Simulation summary

Q: What does r2SCAN meta-GGA give for La2Sc2Si2N (I4/mmm)?
A: The plasma frequency is 1.85 eV, the root mean square (RMS) electron velocity on the Fermi surface is 3.12 ×10⁵ m/s, the λ × ρ_0 is 46.8 ×10⁻¹⁶ Ω m², the smallest principal plasma frequency is 0.86 eV, the maximum plasma energy ħω_p is 2.18 eV and the product of resistivity and electron mean free path along the most favourable axis is 33.9 ×10⁻¹⁶ Ω m².

Q: What does r2SCAN with spin–orbit coupling give for potassium tetrafluoroferrate(III) (KFeF₄) (Pnma)?
A: The m_orb(Fe) for M ∥ a is 0.011 μ_B and the Fe orbital moment for magnetization along the b axis is 0.013 μ_B.

Task: estimate the r2SCAN meta-GGA result for the 197Au Mössbauer effect in Ti₄Pd₄Au (I4/mmm).
Answer: Mössbauer quadrupole splitting of gold -1.35 mm/s, electric field gradient (EFG) V_zz at gold nuclei -12.7 ×10²¹ V/m² and Au quadrupolar asymmetry parameter η_Q 0.00

Task: estimate the r2SCAN with HSE06 band edges result for manganese on the lead site (MnPb) in 4BS (tetrabasic lead sulfate) (4e (0.38, 0.06, 0.62), under optimal growth conditions for forming this defect) (remark: further charges may be stable).
Answer: formation energy in the +2 charge state with the Fermi level at the valence band maximum -0.96 eV, formation energy in the +1 charge state with the Fermi level at the valence band maximum -0.16 eV and formation energy in the 0 charge state with the Fermi level at the valence band maximum 1.07 eV

Q: What does r2SCAN+rVV10 shifted to the HSE06 gap give for CsLaFeS₃ (P2₁/m)?
A: The n_∞ is 2.11, the electronic contribution to the dielectric constant is 4.47, the optical constant n at 589 nm is 2.34, the static electronic birefringence is 0.365, the Δn at 589 nm is 0.856 and the photon energy at which the direct absorption coefficient reaches 1 μm⁻¹ is 2.37 eV.

Q: What does r2SCAN meta-GGA give for Nb3Sc on amorphous SiO2 (remark: a learned potential made the glass)?
A: The unrelaxed W_ad is 2.427 J m-2.

Task: estimate the r2SCAN with spin–orbit coupling result for ScFeSi (I4/mmm).
Answer: orbital contribution to the Fe magnetic moment with spins oriented along the c axis 0.050 μ_B, orbital contribution to the Si magnetic moment with spins oriented along the c axis -0.001 μ_B, m_orb(Sc) for M ∥ a -0.007 μ_B, m_orb(Fe) for M ∥ a 0.056 μ_B and m_orb(Si) for M ∥ a -0.002 μ_B

Task: estimate the HSE06 hybrid DFT result for W on Hf's site next to interstitial O in monoclinic HfO2 (P21/c) (remark: shallow levels aren't counted).
Answer: highest charge state in which the defect is stable 4 e

Task: estimate the HSE06 with spin–orbit coupling result for holes in Mg2PdO4 (Cmmm).
Answer: maximum PF/τ at 300 K with a Seebeck coefficient of at least 100 μV/K in magnitude 6.2 ×10¹⁰ W/(m K² s)

Task: estimate the r2SCAN meta-GGA result for La₃Rh₇Ir₂ (R3̄m).
Answer: electric field gradient (EFG) V_zz at iridium nuclei -7.51 ×10²¹ V/m², Ir quadrupolar asymmetry parameter η_Q 0.00, magnitude of the Ir quadrupole coupling constant 148 MHz and max. NQR freq. (Ir) 74.0 MHz

Q: What does r2SCAN meta-GGA give for Sr₅Sn₂Bi (I4/mcm)?
A: The calculated E_g (direct) is 0.33 eV and the bandgap calculated with spin–orbit coupling (SOC) is 0.30 eV.

Q: What does r2SCAN with spin–orbit coupling give for HgMnSe₂ (R3̄m)?
A: The magnetocrystalline anisotropy constant is 0.70 MJ/m³, the E_MAE is 0.40 meV per magnetic atom, the anisotropy field B_a is 4.7 T, the magnetic hardness parameter κ is 2.48 and the theoretical (BH)_max is 29 kJ/m³.

Q: What does r2SCAN+rVV10 with HSE06 band edges give for chlorine on the oxygen site (ClO) in C₁₀H₆N₂O₄ (P1̄) (lattice site 2i, frac. coords [0.29, 0.43, 0.92])?
A: The (0/−1) CTL below the CBM is 0.19 eV.

Task: estimate the r2SCAN with HSE06 band edges result for arsenic on the silicon site (AsSi) in X1-LSO (in the growth regime where the defect forms most readily).
Answer: energy of defect formation with the Fermi level at the gap centre 0.68 eV

Q: What does r2SCAN with HSE06 band edges give for a hydrogen interstitial (Hᵢ) in AgMgGaF₆ (P3̄1c) (in the growth regime where the defect forms most readily)?
A: The formation energy in the +1 charge state with the Fermi level at the valence band maximum is -0.68 eV.

Task: estimate the r2SCAN meta-GGA result for CrPdAs (P6̄2m).
Answer: Curie temperature T_C 583 K, magnon stiffness constant D 470 meV Å² and exchange stiffness 13 pJ/m

Task: estimate the r2SCAN+rVV10 shifted to the HSE06 gap result for AgPtH₂Cl₈ (C2/m).
Answer: direct absorption coefficient at 589 nm 6.1 per μm

Q: What does r2SCAN+rVV10 with HSE06 band edges give for I-42m Cu2ZnGeSe4(001) on Fd-3m C(100)?
A: The valence-band edge of Cu₂ZnGeSe₄ above that of C is 0.83 eV and the conduction-band edge of Cu₂ZnGeSe₄ above that of C is -3.71 eV.

Q: What does r2SCAN meta-GGA give for pseudo-hollandite TlCr₅Se₈?
A: The magnon stiffness constant D is 63 meV Å² and the exchange stiffness is 1.2 pJ/m.

Q: What does r2SCAN with HSE06 band edges give for O on F's site in Li2B6O9F2 (Cc) (site 4a at 0.27 0.36 0.15)?
A: The E_em (radiative e⁻ capture, initial charge 0) is 4.14 eV.

Task: estimate the r2SCAN meta-GGA result for V₃AuC₂ (P6₃/mmc).
Answer: electric field gradient (EFG) V_zz at gold nuclei -16.4 ×10²¹ V/m², Au quadrupolar asymmetry parameter η_Q 0.00, magnitude of the Au quadrupole coupling constant 217 MHz and max. NQR freq. (Au) 108 MHz

Q: What does r2SCAN with HSE06 band edges give for interstitial O in CuNbO3 (C2/m) (in the growth that favours it most)?
A: The formation energy in the -1 charge state with the Fermi level at the valence band maximum is 2.21 eV.

Task: estimate the r2SCAN with HSE06 band edges result for cobalt on the calcium site (CoCa) in SrCaNF (R3m) (in the growth regime where the defect forms most readily).
Answer: formation energy in the -3 charge state with the Fermi level at the valence band maximum 10.77 eV

Task: estimate the r2SCAN meta-GGA result for YPtGa4 (Cmcm).
Answer: electric field gradient (EFG) V_zz at platinum nuclei 8.33 ×10²¹ V/m² and Pt quadrupolar asymmetry parameter η_Q 0.39

Task: estimate the HSE06 with spin–orbit coupling result for K₂PtTe₂ (Immm).
Answer: intrinsic a-axis conductivity normalised by the relaxation time τ at 600 K 3.1e-05 ×10¹⁸ per Ω m s, intrinsic a-axis conductivity normalised by the relaxation time τ at 900 K 0.0052 ×10¹⁸ per Ω m s, undoped electrical conductivity over relaxation time along the b axis at 600 K 4.2e-05 ×10¹⁸ per Ω m s, undoped electrical conductivity over relaxation time along the b axis at 900 K 0.0060 ×10¹⁸ per Ω m s, c-axis electrical conductivity per relaxation time σ/τ of the undoped material at 600 K 3.6e-07 ×10¹⁸ per Ω m s and c-axis electrical conductivity per relaxation time σ/τ of the undoped material at 900 K 5.2e-05 ×10¹⁸ per Ω m s

Task: estimate the r2SCAN meta-GGA result for Sc₃PdN (Cmcm).
Answer: electric field gradient (EFG) V_zz at nitrogen nuclei 0.71 ×10²¹ V/m², N quadrupolar asymmetry parameter η_Q 0.68, magnitude of the N quadrupole coupling constant 0.351 MHz and max. NQR freq. (N) 0.323 MHz

Task: estimate the r2SCAN meta-GGA result for the 193Ir Mössbauer effect in Ti₃Ni₂IrGa₃ (P6̄2m).
Answer: Mössbauer quadrupole splitting of iridium 4.59 mm/s, electric field gradient (EFG) V_zz at iridium nuclei 29.8 ×10²¹ V/m² and Ir quadrupolar asymmetry parameter η_Q 0.00

Q: What does r2SCAN+U give for Ba₂FeInO₅ (Cmc2₁)?
A: The one-dimensional r.m.s. amplitude of vibration of barium atoms at 298 K is 0.091 Å, the one-dimensional r.m.s. amplitude of vibration of iron atoms at 298 K is 0.082 Å, the one-dimensional r.m.s. amplitude of vibration of indium atoms at 298 K is 0.079 Å and the one-dimensional r.m.s. amplitude of vibration of oxygen atoms at 298 K is 0.095 Å.

Task: estimate the DD-RSH-CAM result for Nb on Sn's site in 1T-SnSe2 (P-3m1).
Answer: (0/−1) CTL above the VBM 1.27 eV and (0/−1) CTL below the CBM 0.18 eV

Q: What does r2SCAN+rVV10 give for CsLiCuBr₄ (P1̄)?
A: The net magnetization is 0.00 μB/atom.

Task: estimate the r2SCAN meta-GGA result for CuSeO4 (P-1).
Answer: √⟨u_a²⟩ of Cu at 298 K 0.105 Å, √⟨u_b²⟩ of Cu at 298 K 0.106 Å, Cu c-axis RMS displacement at 298 K 0.123 Å, √⟨u_a²⟩ of Se at 298 K 0.092 Å, √⟨u_b²⟩ of Se at 298 K 0.093 Å and Se c-axis RMS displacement at 298 K 0.113 Å

Task: estimate the r2SCAN meta-GGA result for BaSrCa2Au (P4/mmm).
Answer: electric field gradient (EFG) V_zz at barium nuclei -1.09 ×10²¹ V/m², magnitude of the Ba quadrupole coupling constant 6.24 MHz, max. NQR freq. (Ba) 3.12 MHz and electric field gradient (EFG) V_zz at strontium nuclei -9.39 ×10²¹ V/m²